RbK2H2F (I4/mmm) | DFT (PBEsol) (remark: without LO-TO splitting) | highest optical phonon frequency at Γ 740 cm^-1
ScRuNiZn (F-43m, cubic) | SevenNet-0 (machine-learned potential) (remark: without LO-TO splitting) | highest optical phonon frequency at Γ 194 cm^-1
Zr2VN2 (C2/m, monoclinic) | MACE-MPA-0 (machine-learned potential) (remark: without LO-TO splitting) | highest optical phonon frequency at Γ 547 cm^-1
AgSnInSe3 (Cmcm) | DFT (PBEsol) (remark: without LO-TO splitting) | highest optical phonon frequency at Γ 208 cm^-1
VPt8 (I4/mmm) | MEAM (force field) (remark: without LO-TO splitting) | highest optical phonon frequency at Γ 242 cm^-1
K2MnCl4Br2 (I4/mmm, tetragonal) | PET-OMat-S (machine-learned potential) (remark: without LO-TO splitting) | highest optical phonon frequency at Γ 332 cm^-1
B2NP (P-4m2, tetragonal) | BEEF-vdW (remark: without LO-TO splitting) | highest optical phonon frequency at Γ 965 cm^-1
MgSc6Cu5 (Cmmm, orthorhombic) | DFT (PBEsol) (remark: without LO-TO splitting) | highest optical phonon frequency at Γ 310 cm^-1
ZrIrP (Pnma, orthorhombic) | DFT (PBEsol) (remark: without LO-TO splitting) | highest optical phonon frequency at Γ 396 cm^-1
Pd8InSn2 (Immm, orthorhombic) | DFT (PBEsol) (remark: without LO-TO splitting) | highest optical phonon frequency at Γ 208 cm^-1
MgSn3O4 (C2/m) | rVV10 (remark: without LO-TO splitting) | highest optical phonon frequency at Γ 543 cm^-1
Fe4Pt3Ni (P4/mmm, tetragonal) | r2SCAN meta-GGA (remark: without LO-TO splitting) | highest optical phonon frequency at Γ 265 cm^-1
Hf6In2N (P-3m1, trigonal) | DFT (PBEsol) (remark: without LO-TO splitting) | highest optical phonon frequency at Γ 493 cm^-1
CrSeI (P2_1/m, monoclinic) | rVV10 (remark: without LO-TO splitting) | highest optical phonon frequency at Γ 260 cm^-1
Cu2Zn3 (Fdd2) | PET-OMAD-S (machine-learned potential) (remark: without LO-TO splitting) | highest optical phonon frequency at Γ 239 cm^-1
Y3RhGa3Si2 (P-62m, hexagonal) | PET-OMat-S (machine-learned potential) (remark: without LO-TO splitting) | highest optical phonon frequency at Γ 299 cm^-1
NbAu (P4/mmm, tetragonal) | DFT (PBEsol) (remark: without LO-TO splitting) | highest optical phonon frequency at Γ 190 cm^-1
TiIr2RhAl4 (R-3m, rhombohedral) | DFT (PBEsol) (remark: not the ground state; without LO-TO splitting) | highest optical phonon frequency at Γ 378 cm^-1
Ta2Nb9 (C2/m) | DFT (PBEsol) (remark: without LO-TO splitting) | highest optical phonon frequency at Γ 205 cm^-1
MgY3Ir2 (P4/mmm, tetragonal) | DFT (PBEsol) (remark: without LO-TO splitting) | highest optical phonon frequency at Γ 238 cm^-1
ZrTi2Sn2S10 (C2/m, monoclinic) | MACE-MPA-0+D3(BJ) (machine-learned potential) (remark: without LO-TO splitting) | highest optical phonon frequency at Γ 344 cm^-1
AgCu5Zn4 (P4/mmm, tetragonal) | DFT (PBEsol) (remark: without LO-TO splitting) | highest optical phonon frequency at Γ 212 cm^-1
LaZr2Ga2 (I4/mmm, tetragonal) | MACE-MPA-0 (machine-learned potential) (remark: without LO-TO splitting) | highest optical phonon frequency at Γ 110 cm^-1
Mn3Ni2 (P4/mmm, tetragonal) | DFT (PBEsol) (remark: doubtful; without LO-TO splitting) | highest optical phonon frequency at Γ 270 cm^-1
SrMgZn (P-6m2) | MACE-MPA-0 (machine-learned potential) (remark: without LO-TO splitting) | highest optical phonon frequency at Γ 199 cm^-1
YGaGe (P3m1) | DFT (PBEsol) (remark: without LO-TO splitting) | highest optical phonon frequency at Γ 246 cm^-1
MgPt3Ga3 (R-3, rhombohedral) | PET-OMAD-S (machine-learned potential) (remark: without LO-TO splitting) | highest optical phonon frequency at Γ 274 cm^-1
Sc5Co4Pd (P4/mmm, tetragonal) | MACE-MPA-0 (machine-learned potential) (remark: without LO-TO splitting) | highest optical phonon frequency at Γ 264 cm^-1
MgZrPdZn (F-43m, cubic) | PET-OMat-S (machine-learned potential) (remark: without LO-TO splitting) | highest optical phonon frequency at Γ 250 cm^-1
MgY6Ru5 (Immm) | MACE-MPA-0 (machine-learned potential) (remark: without LO-TO splitting) | highest optical phonon frequency at Γ 245 cm^-1
Ag3Cu (R-3m, rhombohedral) | DFT (PBEsol) (remark: without LO-TO splitting) | highest optical phonon frequency at Γ 212 cm^-1
La4Ir2Rh (C2/m, monoclinic) | DFT (PBEsol) (remark: without LO-TO splitting) | highest optical phonon frequency at Γ 154 cm^-1